Calculated properties

HSE06 predicts that Li2SiO3 in C2/m has a theoretical minimum direct energy gap of 9.20 eV.

r2SCANh predicts that GeWO4 in Pna21 has a theoretical minimum direct energy gap of 2.17 eV, a theoretical band gap in the presence of spin-orbit coupling of 2.09 eV and a volumetric mass density of 6.76 g cm⁻³.

HSE06 gives AlGe2Si2As in Pmn21 a theoretical minimum direct energy gap of 1.20 eV.

HSE06 predicts that the calcium gallium nitride CaGa2N2 in Pnnm has a theoretical minimum direct energy gap of 2.61 eV and a theoretical band gap in the presence of spin-orbit coupling of 1.46 eV.

HSE06 predicts that (NF4)(BF4) in P-43m has a theoretical minimum direct energy gap of 7.16 eV.

HSE06 predicts that the palladium uranium sulfide PdUS2 in P21/c has a theoretical minimum direct energy gap of 1.19 eV.

HSE06 predicts that HgCdS4 in P21/c has a theoretical minimum direct energy gap of 1.60 eV.

HSE06 predicts that the copper indium sulfide CuInS2 in Cmmm has a theoretical minimum direct energy gap of 1.07 eV. In the lab, CuInS2 (chalcopyrite, I-42d) shows a band gap of 1.55 eV.

r2SCANh gives 2H-SiC in P63mc a theoretical minimum direct energy gap of 5.13 eV, a volumetric mass density of 3.24 g cm⁻³ and an energy relative to competing phases of -312 meV/atom. Experimentally, it has a density of 3.2 g/cm³ (2H wurtzite, single crystal, X-ray density, X-ray diffraction). Experimentally, SiC (cubic, F-43m) has a smallest direct gap of 6.0 eV (300 K).

HSE06 gives the strontium calcium lead selenide Sr2CaPbSe4 in P4/mmm a theoretical minimum direct energy gap of 1.70 eV.

r²SCAN gives NaSbSe2 in C2/c a theoretical minimum direct energy gap of 0.88 eV. In experiments on NaSbSe2 (Fm-3m), the band gap is 1.3 eV (298 K, approximate).

r²SCAN predicts that skutterudite Sn3Ir2Te3 has a theoretical minimum direct energy gap of 0.75 eV.

HSE06 predicts that the strontium oxide SrO2 in Pna21 has a theoretical minimum direct energy gap of 5.45 eV.

HSE06 gives the barium holmium palladium oxide BaHo2PdO5 in P4/mbm (remark: 4f levels left out) a theoretical minimum direct energy gap of 4.01 eV.

HSE06 predicts that Ag3CuSi2Te6 in P1 has a theoretical minimum direct energy gap of 0.93 eV.

HSE06 predicts that stibioclaudetite (SbAsO3) in P21/c has a theoretical minimum direct energy gap of 4.59 eV.

HSE06+D3 predicts that BS in P-3m1 has a theoretical minimum direct energy gap of 4.19 eV, a volumetric mass density of 2.67 g cm⁻³ and an energy relative to competing phases of -82 meV/atom.

r2SCAN+rVV10 gives the silver copper iodide Ag4CuI5 in C2/m a theoretical minimum direct energy gap of 1.58 eV.

r²SCAN gives Sc3Ni2AuSnSb2 in P3m1 a theoretical minimum direct energy gap of 0.85 eV.

HSE06+D3 predicts that the sodium cadmium tin telluride Na2CdSnTe4 in I-42m has a theoretical minimum direct energy gap of 1.54 eV, a theoretical band gap in the presence of spin-orbit coupling of 1.28 eV, a volumetric mass density of 4.56 g cm⁻³ and an energy relative to competing phases of 105 meV/atom.

HSE06 gives Sr2Pr2As3Br in R-3m (remark: 4f levels left out) a theoretical minimum direct energy gap of 1.06 eV.

HSE06 predicts that SrPb3Dy2Ta2O12 in P21 (remark: 4f levels left out) has a theoretical minimum direct energy gap of 4.41 eV.

r2SCAN+U predicts that the barium copper oxide Ba2Cu3O5 in Cmmm has a theoretical minimum direct energy gap of 1.44 eV.

HSE06 gives MgSb2 in P21/c a theoretical minimum direct energy gap of 1.22 eV.

r2SCANh gives the lead tungsten oxide Pb3W2O9 in R-3m a theoretical minimum direct energy gap of 3.74 eV, a theoretical band gap in the presence of spin-orbit coupling of 3.55 eV, a volumetric mass density of 10.28 g cm⁻³ and an energy relative to competing phases of 67 meV/atom.

HSE06 predicts that Li5AgIn4Al2Te12 in C2 has a theoretical minimum direct energy gap of 2.28 eV.

HSE06 predicts that HfZrO3S in P21/c has a theoretical minimum direct energy gap of 2.86 eV.

HSE06 predicts that NaSbTeO6 in P321 has a theoretical minimum direct energy gap of 3.46 eV.

HSE06 gives K2PrSbS4 in P2/c (remark: 4f levels left out) a theoretical minimum direct energy gap of 2.54 eV and a theoretical band gap in the presence of spin-orbit coupling of 1.80 eV.

HSE06 predicts that BAsSe3 in C2/m has a theoretical minimum direct energy gap of 1.15 eV.

HSE06 gives PbNb2O6 in C2/c a theoretical minimum direct energy gap of 4.01 eV.

r²SCAN gives TaV2O6N in Pa-3 a theoretical minimum direct energy gap of 2.09 eV.